Compound  Symmetry  Case  Method  Remark  Result
Fe5B2Si  Fmmm, #69  palladium atom occupying an iron lattice site (4-fold site), substitution level 1/20  r²SCAN  -  density of states within about 0.4 eV of the Fermi energy 0.557 states/eV per atom; spin polarisation in the vicinity of the Fermi level -38.33 %; net μ_spin per cell 40.41 μ_B; maximum atom-resolved spin moment 2.496 μ_B
Nb4Pt5Sn5  P1, #1  zinc atom occupying a platinum lattice site (7-fold site), substitution level 1/10  vdW-DF-cx  doubtful: the moment doesn't fit the electron count, so bands are partly filled on this k-mesh  net μ_spin per cell 0.863 μ_B; maximum atom-resolved spin moment 0.249 μ_B
HfTa4Si3  I4/mcm  (101) surface, 4.5 Å film  HISS  -  workfunction 4.12 eV
CrWB2  I41md, #109  -  GGA-PBEsol  -  density of states within about 0.4 eV of the Fermi energy 0.538 states/eV per atom; alloy formation enthalpy from the I41/amd parent compounds CrB and WB 12.14 meV/atom
HfZr2Rh3  Immm, #71  -  PET-OMAD-S (machine-learned potential)  -  bulk modulus B_0 169 GPa
Zr2PtGe2  P4/mbm  -  r²SCAN  -  calculated bandgap energy 0.00 eV
Mg6STe5  C2/m, #12  -  r²SCAN  doubtful  hole effective mass (harmonic mean over directions) 0.549 m₀
aluminum diboride (AlB2)  P6/mmm, #191  phosphorus atom occupying a boron lattice site, substitution level 1/48  r²SCAN  -  unit-cell parameter a 3.003 Å; cell length c 3.327 Å; mean distance between the dopant and its 3 nearest neighbours 1.857 Å; ΔV/V (per-atom volumes) 2.503 %
W2V2S7Se  P3m1, #156  -  OFR2  -  density of states within about 0.4 eV of the Fermi energy 0.179 states/eV per atom; spin polarisation in the vicinity of the Fermi level -42.57 %; maximum atom-resolved spin moment 0.934 μ_B
CaHgBr2  R-3m, #166  (11-20) surface plane, 6.2 Å thick film  r2SCAN+SOC  -  electron affinity χ 2.02 eV
V4MoRh5  P4/mmm, #123  titanium atom occupying a vanadium lattice site (site 1 of 2), 12.5% Ti doping  r²SCAN  -  density of states within about 0.4 eV of the Fermi energy 1.001 states/eV per atom
Sr2MgAu3Al4  C222  -  HSE  -  density of states within about 0.4 eV of the Fermi energy 0.418 states/eV per atom
Cu2HgSiSe2Te2  Fmm2, #42  (110) surface plane, 8.9 Å thick film  LDA  -  density of states within about 0.2 eV of the Fermi energy 0.708 states/eV per atom
Pt4NiCu5  C2/m  -  GGA-PBEsol  -  density of states within about 0.2 eV of the Fermi energy 0.945 states/eV per atom; spin polarisation in the vicinity of the Fermi level -13.06 %; G_H 66.80 GPa; Young's modulus (Voigt–Reuss–Hill average) 181.9 GPa; maximum atom-resolved spin moment 0.314 μ_B; Voigt-Reuss-Hill Poisson ratio ν_VRH 0.362
CaTaIr  P4/nmm, #129  (101) surface plane, 3.7 Å thick film  vdW-DF-C09  -  density of states within about 0.2 eV of the Fermi energy 1.375 states/eV per atom
Zr3Ga5  Cmcm, #63  (110) surface plane, 11.0 Å thick film  r²SCAN  -  density of states within about 0.2 eV of the Fermi energy 0.560 states/eV per atom